Calculated properties

cleavage of adsorbed SiCl2I2 into adsorbed SiClI2 and one Cl adatom on the Si-terminated (021) face of TiSi2 in the C49 structure (lattice constants ordered a < c < b) by harmonic transition-state theory on r²SCAN+rVV10//rev-vdW-DF2 (remark: the same calculation in rev-vdW-DF2 missed its lab check on barriers; a lower path, on which other bonds change too, may exist) -> log10 of the rate constant of the forward reaction in s⁻¹ at 200 °C 6.3, log10 of the rate constant of the forward reaction in s⁻¹ at 300 °C 7.3, log10 of the rate constant of the forward reaction in s⁻¹ at 400 °C 8.0, log₁₀ of the surface reaction probability per collision from the gas phase at 300 °C -5.6
GaAs (gallium arsenide), Ru_i center, lowest-energy structure taken separately for each charge by HSE06 -> (+/2+) level relative to the valence band maximum 0.24 eV, pressure coefficient of ε(+2/+1) − EV 2 meV/GPa, pressure coefficient of the energy separation from the (+2/+1) level up to the CBM 116 meV/GPa
aqueous cleavage of the Si-O bond of Si(OH)-O at a corner of the cube Si8O12, whose other corners bear H (a cluster model of SiO2) by H3PO4, 3 extra explicit H2O, [etchant] = 1 M, associative pathway by PBE0-D3(BJ)/SMD//B3LYP-D4 (remark: this method missed its lab check; the change with temperature is unreliable) -> log10 of the pseudo-first-order Eyring rate constant per bond in s⁻¹ at 80 °C and 1 mol/L etchant -0.9, log10 of the pseudo-first-order Eyring rate constant per bond in s⁻¹ at 160 °C and 1 mol/L etchant -0.4
ZnF* + * → Zn* + F* on Mo(110), with * a surface site by optB88-vdW//rev-vdW-DF2 (remark: this method puts whole depositions too far uphill) -> ΔE_rxn (species adsorbed separately) -0.31 eV
2×1-reconstructed (100) face of silicon with each row consisting of identically oriented OH–Si–Si–H dimers, band of the Si-O stretch of OH bonded to Si (4 modes per cell), 1.2 nm² surface cell by r²SCAN+rVV10 -> d_avg of the bonds involved in the stretching mode 1.667 angstrom, interatomic force constant along the bond axis, from the Cartesian Hessian 23.5 eV/Å²
Ca and Ge co-doped wurtzite AlN (4.17% and 4.17% of cation sites, respectively), zero stress, single Al44Ca2Ge2N48 SQS, monodomain state by r²SCAN+rVV10 (remark: not checked against measurements) -> stiffness coefficient C11 379 GPa, stiffness coefficient C12 137 GPa, stiffness coefficient C13 109 GPa, stiffness coefficient C33 359 GPa, stiffness coefficient C44 113 GPa
HfSiO4 (hafnium silicate) (space group No. 141), F_O center, charge 0, spin 1/2, about Cs symmetry, nucleus: Si with 4 O at 1.64 to 1.66 Å and 1 Si at 2.66 Å, 2.66 Å from the atom with the most spin by DD-PBE0 on HSE06 geometries (remark: this charge is never the stable one) -> Voronoi spin population of the atom 0.098 electrons
CH3CH(CH3)OH(ads) on PhEt/Ru(0001) (PhEt coverage 1.3 nm⁻²), 1.59 nm² cell, PhEt: ethylbenzene by rev-vdW-DF2 (remark: this method missed its lab check on clean surfaces) -> adsorption energy E_ads (negative = bound) -0.79 eV
methylated amorphous SiO2 with 2.8 × 10¹⁴ Si-CH3/cm² and 1.4 × 10¹⁴ OH/cm² (SiOCH model), reaction C-H* + RuO4 → C-(RuO4·H)* at a full inhibitor layer of HCOOH (bound by HCOOH + OH* → CHO2* + H2O; 1.4 per nm²), less one molecule per cell,, 1.45 nm² supercell, gas pressure 10 Pa by transition-state theory on HSE06-D3(BJ)//r²SCAN+rVV10 (remark: not checked against measurements; one patch of a glass that a learned potential made; the slab may have a lower form; with estimated vibrations) -> decadic logarithm of the rate coefficient in s⁻¹ for reaction out of the adsorbed state at 250 °C 0.4
first reaction intermediate formed when HF breaks the Si-Ge bond of SiH(GeH3)2-GeH3 (a model cluster for SiGe) in water, 3 further explicit waters, etchant at 1 mol/L, associative path; at this point: adduct by B3LYP-D4/C-PCM -> Si–Ge(leaving group) distance 2.397 angstrom, silicon–fluorine distance in the new bond 1.886 angstrom, angle subtended at the central atom by the added group and the leaving group 90 °
gaseous nPr, name: propyl radical by B2GP-PLYP-D3(BJ)//ωB97X-D3(BJ) (remark: the ion is at best metastable) -> electron affinity (adiabatic) -0.14 eV
hydroxylated monoclinic HfO2(-111), with 2.3 terminal OH and 2.3 bridging OH per nm², surface Hf atom (bonded to 6 O, and to O of the adsorbate; 1.6 Å below the adsorbate-free surface's top heavy atom; one of 2 alike) beside intact adsorbed Si(nPr)(OMe)3, coverage 0.76 per nm² by r²SCAN+rVV10 -> shortest Hf–O bond 2.01 angstrom, longest Hf–O bond 2.30 angstrom, r(Hf_surf–O_ads) 2.14 angstrom